When the gas-phase reaction InH2Cl → InHCl + H is calculated with a collision-limit estimate on ωB97M(2)//PBE0-D3(BJ) (remark: not checked against measurements), the maximum possible log10 k∞ at 200 °C, k∞ in s⁻¹ is -15.3, the maximum possible log10 k∞ at 300 °C, k∞ in s⁻¹ is -9.7 and the maximum possible log10 k∞ at 400 °C, k∞ in s⁻¹ is -5.7. When gaseous MoO(OSiF(OSiH3)2)F3 is calculated with ωB97X-D3(BJ), the electric dipole moment is 1.48 D. We ran r2SCAN on a bismuth dopant on a lead site in tetragonal perovskite PbTiO3 and found that its QTAIM charge of the Bi atom with the defect in the +1 charge state is 1.99 e. We ran r2SCAN ΔSCF on r2SCAN+rVV10 geometries on an N atom (bonded to N and C, and to Ti of the surface) of intact adsorbed benzotriazole on bare, unpassivated (100) TiN (coverage 0.86 × 10¹⁴ cm⁻²) (remark: not checked against measurements) and found that its core-level N 1s binding-energy shift (relative to N bonded to N and C in gaseous benzotriazole, after adding the adsorbate-free surface's work function) is -3.20 eV, its initial-state part of the N 1s shift (relative to N bonded to N and C in gaseous benzotriazole, after adding the adsorbate-free surface's work function) is 0.23 eV and its final-state (screening) part of the N 1s shift (relative to N bonded to N and C in gaseous benzotriazole, after adding the adsorbate-free surface's work function) is -3.43 eV. When lone Sn atom on a substrate-free pristine GaSe single layer (adsorption geometry, 64-atom sheet under periodic boundary conditions) is calculated with HSE06+rVV10 on r2SCAN+rVV10 geometries, the highest occupied eigenvalue aligned to the electrostatic vacuum potential on the atom's side is -4.53 eV and the E_LUMO vs. vacuum level on the side with the atom is -3.57 eV. We ran LAK on r2SCAN geometries on a Ga atom (bonded to 4 O; 3.60 Å from the defect) at an O vacancy (charge 0; the missing O was bonded to 3 Ga; nearest metals Ga at 1.4 Å, Ga at 1.6 Å, Ga at 2.1 Å, Ga at 2.8 Å and Ga at 3.4 Å) in amorphous In-Ga-Zn oxide (In:Ga:Zn = 1:4:1) (remark: such values missed their lab check; a learned potential made the glass) and found that its ⁷¹Ga quadrupole coupling constant (C_Q) is -17.0 MHz. We ran ωB97M-V//r2SCAN+rVV10 on the reaction Mo(CO)6 → Mo(CO)5* + CO on amorphous Si2N2O substrate exposing 1.7 NH2, 3.4 OH and 3.4 NH sites per square nanometer (lateral cell area: 1.18 nm²) (remark: r2SCAN+rVV10 missed its lab check on barriers; its edge-sharing tetrahedra may be unusually reactive; one patch of a glass that a learned potential made; the slab has a lower form) and found that its reaction barrier from the adsorbed state is 1.22 eV and its transition-state level, with the zero of energy at the separated reactants is 0.54 eV. When a bilayer of α-In2Se3-type Ga2S3 (fourfold side down) on α-In2Se3-type Ga2S3 (fourfold side up) with its upper layer shifted 5/6 of the cell's long diagonal from AcBbA AcCbA stacking (sites lettered from the bottom, anions in capitals, AcBbA BaAcB is at 1/3) is calculated with r2SCAN+rVV10 (remark: not checked against measurements), the energy relative to AcBbA BaAcB stacking is 40.32 meV per unit cell and the interlayer distance between facing atomic planes is 3.500 Å. We ran r2SCAN on Si at the Mo/TiN coincidence phase boundary, (110) plane of Mo against the N-terminated (111) plane of TiN (most open Mo site, solute density 1/0.98 nm⁻², coincidence cell 14:13, twist 0.8°, ε(TiN) = 0.2%, -2.7%) (remark: not checked against measurements; an idealized interface, with no sites tried inside the TiN) and found that its solute segregation energy, referenced to a substitutional site in bulk Mo (negative values favour segregation) is -0.17 eV. When an isolated pair of neutral Zn and Re atoms (lowest electronic state found, relative to the separate atoms) is calculated with scalar-relativistic PBE0 (remark: not checked against measurements; lacks spin-orbit coupling, which matters here), the interaction energy at a separation of 1.6 Å is 12.31 eV, the interaction energy at a separation of 1.8 Å is 5.422 eV, the interaction energy at a separation of 2 Å is 2.244 eV, the interaction energy at a separation of 2.2 Å is 0.855 eV, the interaction energy at a separation of 2.4 Å is 0.280 eV and the interaction energy at a separation of 2.6 Å is 0.000 eV. We ran HSE06 ΔSCF on r2SCAN+rVV10 geometries on a C atom (in C9H24N3Zr; bonded to 3 H and C; one of 3 alike) of the adsorbed product of the step O-H* + Zr(NEtMe)4 → O-Zr(NEtMe)3* + HNEtMe on (101)-oriented α-cristobalite SiO2 with a single-silanol surface concentration of 4.9 × 10¹⁴ cm⁻² (coverage 0.61 × 10¹⁴ cm⁻²) (remark: not checked against measurements; the product may have lower forms) and found that its core-level C 1s binding-energy shift (relative to C bonded to 3 H and C in gaseous Zr(NEtMe)4) is -0.03 eV. We ran transition-state theory on optB88-vdW//r2SCAN+rVV10 on dicarbonyl(methylcyclopentadienyl)(nitrosyl)molybdenum adsorbed on a full inhibitor layer of acetylacetone (enol) (bound by Hacac + NH2* → C5H7O2* + NH3; 3.4 per nm²), less one molecule per cell, on amorphous Si3N4 with 4.3 NH2 and 4.3 NH per nm² (1.16 nm² cell, gas at 10 Pa) (remark: not checked against measurements; one patch of a glass that a learned potential made; the slab has a lower form; with estimated vibrations) and found that its log10 θ_mol,eq (fractional, non-reactive) at 250 °C is -4.9. We ran r2SCAN+rVV10//rev-vdW-DF2 on the reaction RuO4(g) + 1/3 (CH3)3CNH2(g) → Ru(s) + 4/3 CO2(g) + 1/3 NH3(g) + 4/3 H2O(g) (remark: this method missed its lab check, putting depositions too far uphill) and found that its reaction energy (electronic) is -5.06 eV, its Gibbs reaction energy at 200 °C, all gases at 1 bar each is -6.24 eV, its Gibbs reaction energy at 300 °C, all gases at 1 bar each is -6.48 eV and its Gibbs reaction energy at 400 °C, all gases at 1 bar each is -6.72 eV. We ran r2SCAN on Si on N's site in BN (F-43m) (remark: the spin is unsure; this charge state isn't settled) and found that its local magnetic moment on the Si atom in charge state +1, within its PAW sphere is 0.39 Bohr magnetons. When the isolated neutral K–Ru diatomic system (lowest-lying state found, unrestricted orbitals) is calculated with scalar-relativistic r2SCAN, the expectation value of the S² operator with the atoms 0.25 Å apart is 3.78, the expectation value of the S² operator with the atoms 0.3 Å apart is 3.77, the expectation value of the S² operator with the atoms 0.35 Å apart is 3.82, the expectation value of the S² operator with the atoms 0.4 Å apart is 0.76, the expectation value of the S² operator with the atoms 0.45 Å apart is 0.76 and the expectation value of the S² operator with the atoms 0.5 Å apart is 0.75. When an O atom (bonded to 1 In and 2 Ga at 1.80 to 2.06 Å) in a-InGaO (In:Ga = 1:1) (pristine, quenched model 4) is calculated with HSE06 on r2SCAN geometries (remark: such values missed their lab check; a learned potential made the glass), the C_Q(¹⁷O) is 5.40 MHz. We ran optB88-vdW//rev-vdW-DF2 on hydrogen transfer from adsorbed CH3CH2CH2 to the Si-terminated (10-11) surface of hexagonal MoSi2 to form adsorbed CH3CH2CH (remark: the same calculation in rev-vdW-DF2 missed its lab check) and found that its barrier height from the adsorbed reactant to the transition state is 0.83 eV. We ran DD-r2SCAN on the complex formed by a nitrogen dopant on an oxygen site and a missing lanthanum atom in hexagonal La2O3 (lowest formation energy configuration for each q) (remark: the supercell may bias an open shell's anisotropy; not checked against measurements) and found that its minimum eigenvalue of the elastic dipole tensor P(q = +1), electron chemical potential at the VBM (positive for a defect that expands the host) is -3.7 eV, its intermediate principal value of the elastic dipole tensor (positive = expansive) for charge state +1, Fermi level at the VBM is -1.3 eV and its largest principal value of the elastic dipole tensor in charge state +1 with the Fermi level at the VBM (positive for lattice expansion) is 5.0 eV. We ran r2SCAN+rVV10//rev-vdW-DF2 on the decomposition of chemisorbed or physisorbed CH3CCH3 to surface-bound CH3CCH2 and H on Co/Si-terminated CoSi(100) (remark: the same calculation in rev-vdW-DF2 missed its lab check; the slab's lower magnetic state isn't used) and found that its barrier height from the adsorbed reactant to the transition state is 0.27 eV. When an osmium dopant on a hafnium site in monoclinic HfO2 (P2_1/c, No. 14) (N↑ − N↓ equivalent to 3 μB at q = +1 and 2 μB at q = 0) is calculated with HISS (remark: such values missed their lab check), the lattice relaxation energy in charge state +1, starting from the relaxed structure of charge state 0 is 0.91 eV, the S (q = +1, from the q = 0 geometry) is 17, the 1D effective phonon energy ħΩ, charge +1, +1/0 CCD is 46 meV, the lattice relaxation energy in charge state 0, starting from the relaxed structure of charge state +1 is 0.92 eV, the S (q = 0, from the q = +1 geometry) is 17 and the 1D effective phonon energy ħΩ, charge 0, +1/0 CCD is 46 meV. We ran r2SCAN + T-matrix and Boltzmann transport on a phosphorus dopant on a magnesium site in MgO (N_defect = 1e20 cm^-3, charge state +1, free-carrier scattering omitted) (remark: this method missed its lab check on dopants that give free carriers) and found that its mode-averaged phonon scattering rate at 2 THz due solely to defect-induced mass disorder is 0.0070 ns⁻¹, its mode-averaged phonon scattering rate at 3 THz due solely to defect-induced mass disorder is 0.040 ns⁻¹, its mode-averaged phonon scattering rate at 4 THz due solely to defect-induced mass disorder is 0.15 ns⁻¹, its mode-averaged phonon scattering rate at 6 THz due solely to defect-induced mass disorder is 1.4 ns⁻¹, its mode-averaged phonon scattering rate at 8 THz due solely to defect-induced mass disorder is 15 ns⁻¹ and its mode-averaged phonon scattering rate at 12 THz due solely to defect-induced mass disorder is 4.8 ns⁻¹. When the reactant complex of the gas-phase reaction Al(CH3)3 + cyclo[OSiH2OSiH2] → Al(OSiH2OSiH2CH3)(CH3)2 (singlet; second reactant: a molecular model of a siloxane ring of two Si; surface modeled: silica) is calculated with ωB97X-D3(BJ), the distance between the Si and C atoms that become bonded in the reaction is 3.15 Å and the MBO(Si–C) for the bond formed during the reaction is 0.07. We ran transition-state theory on HSE06-D3(BJ)//r2SCAN+rVV10 on the reaction BH* → B* + H* (decomposition of an adsorbed fragment; the group's H moves to a surface Si atom that is two bonds from its site) bridging the two atoms of one dimer (Si and Si) on otherwise clean Si(001)-2×1 (2.36 nm² cell) (remark: r2SCAN+rVV10 missed its lab check on barriers) and found that its log10 k (k in s⁻¹) at 400 °C is -0.2, its log10 k (k in s⁻¹) at 600 °C is 2.8, its log10 k (k in s⁻¹) at 800 °C is 4.7 and its log10 k (k in s⁻¹) at 1000 °C is 6.0. We ran r2SCAN ΔSCF on r2SCAN+rVV10 geometries on a surface Ru atom (bonded to 6 Al and 4 Ru, and to Ti of the adsorbate; level with the adsorbate-free surface's top heavy atom) beside reacted TiBr4 (split into Br3Ti (on Al and Ru) and Br (on Ru)) on bare RuAl(110) (coverage 1.00 per nm²) (remark: its lab check passed, but had no case like this; other products may be lower) and found that its Ru 3d5/2 CLS relative to the substrate component is 0.50 eV, its ΔBE_initial(Ru 3d5/2) vs. substrate peak is 0.23 eV and its Ru 3d5/2 final-state shift vs. the substrate line is 0.27 eV.